[PBEsol ΔSCF on r2SCAN+rVV10 geometries] bare monoclinic HfO2(-111), surface Hf atom (bonded to 6 O, and to N of the adsorbate; 0.8 Å below the adsorbate-free surface's top heavy atom) beside the adsorbed product of the step SiH(NMe2)3 → SiH(NMe2)2* + NMe2*, coverage 0.76 per nm² (remark: its lab check passed, but had no case like this; its calibration, in a metal, may not carry over; the product may have lower forms; less sure for a transition metal in a compound): Hf 4f7/2 BE (vs. E_vac of the adsorbate-free surface, one-point calibration to experiment) = 21.01 eV
[rev-vdW-DF2] solid Hf2(thd)2(OiPr)6, molecular crystal, space group P-1, 1 formula unit per primitive cell, an ordered model of a disordered crystal: d_avg(Hf–O) = 2.083 Å, average Hf-Hf separation across bridges = 3.450 Å, shortest intermolecular H···H distance = 2.23 Å, shortest intermolecular carbon–hydrogen contact distance = 2.91 Å, shortest intermolecular C···C distance = 3.57 Å
[r2SCAN+rVV10] short-circuited TiN(111)/ZrO2(001)/TiN(111) capacitor with a polar Pca2_1 film and Ti-terminated electrodes, 8 cation planes thick, rock-salt TiN strained to fit the film, abrupt single-domain model, polarization counted from cubic fluorite, with 1 O added for each outermost cation at its top interface, polarized away from the top interface, planes counted from the interface that the polarization points away from (remark: not checked against measurements): layer-averaged cation Bader charge (cation layer 7) = 2.63 e, layer-averaged cation Bader charge (cation layer 8) = 1.83 e
[r²SCAN] amorphous indium-zinc oxide (2:1 In:Zn), Zn atom (bonded to 4 O; to 5 O without the defect; 3.70 Å from the defect) at an O vacancy holding two H (charge +2; as one H on metal and a hydroxyl; the missing O was bonded to 4 In; nearest metals In at 2.1 Å, In at 2.3 Å, In at 2.3 Å, In at 2.7 Å and Zn at 3.7 Å) (remark: not checked against measurements; a learned potential made the glass; without the cell's charged background, about 0.2 eV higher per unit of positive charge; with the core hole its sign may differ): initial-state contribution to the Zn 1s binding energy shift from the average over Zn atoms in the defect-free film = 0.18 eV, change in the atom's initial-state Zn 1s binding energy on introducing the defect = 0.17 eV
[transition-state theory on RPBE//r2SCAN+rVV10] amorphous SiO2 with 1.4 free OH per nm², etch step (*O)Si(OH)3 + H2O(g) → *OH + Si(OH)4(g) (H2O breaking the last Si-O back bond; once the site has reacted with 2 H2O), at the Si that starts bonded to O at 1.61, O at 1.63, O at 1.63 and O at 1.63 Å, whose 1.63 Å bond breaks, 1.45 nm² cell (remark: r2SCAN+rVV10 missed its lab check on barriers; one patch of a glass that a learned potential made; one site of one small amorphous model; the reference surface relaxed to a lower form; the surface is metastable, as it has a lower form): log₁₀ of the barrier-crossing rate (s⁻¹ per free site) from the gas phase at 25 °C and 1 Torr = -21.7, log₁₀ of the barrier-crossing rate (s⁻¹ per free site) from the gas phase at 250 °C and 1 Torr = -11.8, log₁₀ of the barrier-crossing rate (s⁻¹ per free site) from the gas phase at 600 °C and 1 Torr = -6.4, decadic logarithm of the barrier-crossing rate constant in s⁻¹ from the adsorbed state at 25 °C = -16.5, decadic logarithm of the barrier-crossing rate constant in s⁻¹ from the adsorbed state at 250 °C = -4.4, decadic logarithm of the barrier-crossing rate constant in s⁻¹ from the adsorbed state at 600 °C = 2.0
[ωB97M-V//r2SCAN+rVV10] bulk CaF2 crystal in Fm-3m, etch reaction CaF2(s) + pyridine(g) → CaF2(py)(g) (py = pyridine) (remark: only r2SCAN+rVV10 has a lab check's verdict): ΔE_rxn per atom removed (overall reaction) = 3.48 eV
[harmonic transition-state theory on RPBE//rev-vdW-DF2] *Co(CH2CHCH2)(CO)3 + *H → *Co(CO)3 + *CH3CHCH2 on Co(0001) (remark: a ligand is bound by another atom than usual): log10 of the site-normalized forward rate constant in s⁻¹ at unit coverages, 200 °C = 1.4, log10 of the site-normalized forward rate constant in s⁻¹ at unit coverages, 300 °C = 3.6, log10 of the site-normalized forward rate constant in s⁻¹ at unit coverages, 400 °C = 5.1, log₁₀(k_−1/s⁻¹), reverse step, per site with θ = 1 for each reacting adsorbate, T = 300 °C = 0.0
[r2SCAN+rVV10] a-GeSe2, reaction Se-Se + HCl → Se-Cl + H-Se of one molecule with one Se-Se bond, at one 2.34 Å bond picked for a low transition state and for a low product, with the attacked Se bonded to 1 Se and 1 Ge, and the leaving Se to 1 Se and 1 Ge at an angle of 101° to the bond, in the product (remark: a learned potential made the glass; the attacked bond doesn't fully break): Bader charge on Se at the site of attack = 0.01 e, QTAIM charge of the leaving Se atom = -0.12 e, Bader charge on the Cl atom of the molecule = -0.44 e, Bader charge on the transferred H atom = -0.02 e
[LDA] a CuInP2S6-type monolayer of CuGaP2Se6 in its polar form, the polar form is taken with its dipole pointing up, doped by two symmetric gates, carriers at 300 K, atoms held fixed (remark: not checked against measurements; rough if the carriers fill a light pocket): EF − EV at p = 10×10¹³ cm⁻² = -132 meV, EF − EV at p = 3×10¹³ cm⁻² = -53 meV, EF − EV at p = 1×10¹³ cm⁻² = -5 meV, Fermi energy measured from the conduction band edge at a sheet electron density of 1×10¹³ cm⁻² = 151 meV, Fermi energy measured from the conduction band edge at a sheet electron density of 3×10¹³ cm⁻² = 347 meV
[r²SCAN] amorphous In-Ga-Zn oxide (In:Ga:Zn = 2:1:3), O atom (bonded to 1 In, 1 Ga and 2 Zn; to 1 Ga and 2 Zn without the defect; 2.61 Å from the defect) at two interstitial H from a split H2 (charge 0; as one H on metal and a hydroxyl; the metals nearest to either H are Zn at 1.7 Å, Zn at 1.8 Å, Zn at 2.2 Å, In at 2.6 Å and In at 2.8 Å) (remark: such values missed their lab check; a learned potential made the glass): ¹⁷O C_Q = -1.92 MHz, quadrupole asymmetry parameter η = 0.89
[r2SCAN+rVV10] Si(OEt)4 adsorbed on fluorinated rutile TiO2(110), with 5.2 terminal F and 5.2 bridging F per nm², undissociated, 0.87 molecules/nm² (remark: the surface is metastable, as it has a lower form; a bond of the surface opens): shortest bond from adsorbate O to surface Ti = 2.19 Å, largest Δd(C-O) on adsorption = 0.043 Å, largest Δd(Si-O) on adsorption = 0.029 Å, largest Δd(C-H) on adsorption = -0.010 Å
[PW6B95-D3(BJ)//ωB97X-D3(BJ)] gas-phase protolysis TiH(CH3)Cp2 + H2 → TiH2Cp2 + CH4 (remark: the same calculation in ωB97M-V missed its lab check on activation energies; part of the path wasn't followed, so the barrier may be higher): enthalpy barrier at 298 K with respect to the free reactants on the singlet potential energy surface = 33.3 kJ/mol